According to HSE06 on HSE06+D3(BJ) geometries, a W atom (bonded to 5 Se at 2.50 to 2.52 Å; 2.6 Å from the defect's centre; 3.1 Å into the monolayer WSe2 from the other interface) at a Se vacancy (charge -1; spin moment 1 μB; 1.6 Å into the monolayer WSe2 from the interface) in a stack of single-layer WSe2 with an amorphous HfO2 overlayer (remark: one small model of the interface) has a W IAO charge (ground state) of 0.28 e.